Q: What does r2SCAN give for triclinic AlTcSi23O47 (P1) (remark: the magnetic order is undecided)?
A: The total magnetic moment per atom is 0.06 μB per atom.

Task: estimate the r2SCAN result for the (103) surface of orthorhombic ScZr2Ge3 (scandium zirconium germanide) (Cmcm).
Answer: vacuum work function 4.11 eV

Q: What does r2SCAN, against HSE06's band edges give for a hydrogen interstitial (H_i) in orthorhombic Rb2CuSb (rubidium copper antimonide) (Cmcm)?
A: The depth of the donor charge transition level from the CBM is 1.10 eV, the acceptor CTL w.r.t. VBM is 1.04 eV and the depth of the defect's deepest level from the nearer band edge is 0.70 eV.

Q: What does HSE06 give for rhombohedral NaGe30MoTe8Se24 (R3m)?
A: The calculated electronic band gap is 0.29 eV.

Task: estimate the r2SCAN+rVV10 result for K2SbOF5 (C2/m).
Answer: cell volume per atom 15.2 Å³/atom

Q: What does r2SCAN+rVV10 give for orthorhombic ThRu2Si (thorium ruthenium silicide) (Cmcm)?
A: The total magnetic moment per atom is 0.00 μB per atom.

Task: estimate the r2SCAN result for rhombohedral Ba4Sc3TcO12 (barium scandium technetium oxide) (R-3m).
Answer: shear modulus μ 77 GPa and E-modulus 192 GPa

Task: estimate the the study of a defect (r2SCAN, against HSE06's band edges) result for a fluorine interstitial (F_i) in orthorhombic BeSiN2 (Pna21).
Answer: defect formation energy E_f (EF at midgap, most favorable chemical potentials) 6.05 eV and F_i formation energy (EF at midgap, elemental F reference) 1.76 eV